According to PBEsol on HSE06 geometries, a B–Au defect pair (BSi–AuSi) in elemental silicon-I (charge +1, spin 1/2, about C3v symmetry, nucleus: Si with 3 Si at 2.35 to 2.37 Å and 1 Au at 2.51 Å, 4.09 Å from the atom with the most spin, mean of 3 alike) (remark: sensitive to the k-mesh) has a net spin within the atom's Voronoi cell of 0.035 electrons. At the HSE06 level, a N–C defect pair (N_i–C_i) in 4H-carborundum (space group P6_3mc) (4H polytype, charge 0, spin 1/2, about C1 symmetry, nucleus: Si with 4 C at 1.85 to 1.90 Å, 2.76 Å from the atom with the most spin) (remark: this charge is never the stable one) shows a net spin within the atom's Voronoi cell of 0.040 electrons, a s contribution to the site's PAW-sphere spin magnetisation of 0.012 electrons, a p-orbital spin population in the atom's PAW sphere of 0.021 electrons and a d-orbital spin population in the atom's PAW sphere of 0.004 electrons. At the PBEsol on HSE06 geometries level, a vacancy–Mg defect pair (VO–MgHf) in monoclinic hafnium(IV) oxide (charge -1, spin 1/2, on the O site with 3 Hf at a mean 2.08 Å, about C1 symmetry, nucleus: Hf with 7 O at 2.05 to 2.25 Å, 3.38 Å from the atom with the most spin) shows a net spin within the atom's Voronoi cell of 0.009 electrons. According to r2SCAN on HSE06 geometries, a Cu–C defect pair (Cu_i–C_O) in alpha-quartz silicon(IV) oxide (charge 0, spin 1/2, about C1 symmetry, nucleus: Cu with 1 C at 1.82 Å and 1 O at 1.94 Å, part of the defect, 1.82 Å from the atom with the most spin) has a net spin within the atom's Voronoi cell of 0.153 electrons. According to DD-PBE0 on HSE06 geometries, interstitial H next to interstitial O in zinc-blende SiGe (space group F-43m) (an ordered alloy, charge 0, spin 1/2, about Cs symmetry, nucleus: Ge with 4 Si at 2.40 Å, 3.85 Å from the atom with the most spin) (remark: this charge is never the stable one) has a net spin within the atom's Voronoi cell of 0.047 electrons. At the HSE06 level, Fe at the Si position (FeSi) in sinoite (disilicon dinitride oxide) (charge 0, spin 2, about C1 symmetry, nucleus: Si with 1 O at 1.62 Å and 3 N at 1.72 to 1.73 Å, 3.14 Å from the atom with the most spin) shows a net spin within the atom's Voronoi cell of 0.010 electrons, a s contribution to the site's PAW-sphere spin magnetisation of 0.002 electrons, a p-orbital spin population in the atom's PAW sphere of 0.004 electrons and a d-orbital spin population in the atom's PAW sphere of 0.004 electrons. According to HSE06, a Pt interstitial defect (Pt_i) in β-trisilicon tetranitride (space group P6_3/m) (charge +1, spin 1/2, about Ci symmetry, nucleus: Si with 4 N at 1.71 to 1.77 Å, 2.82 Å from the atom with the most spin, mean of 2 alike) has a net spin within the atom's Voronoi cell of -0.002 electrons and a p-orbital spin population in the atom's PAW sphere of -0.001 electrons. According to DD-PBE0 on HSE06 geometries, a Zr vacancy defect (VZr) in monoclinic zirconium(IV) oxide (space group P2_1/c) (charge -3, spin 1/2, about C1 symmetry, nucleus: Zr with 7 O at 2.04 to 2.29 Å, 2.06 Å from the atom with the most spin) (remark: this charge is never the stable one) has a net spin within the atom's Voronoi cell of -0.015 electrons.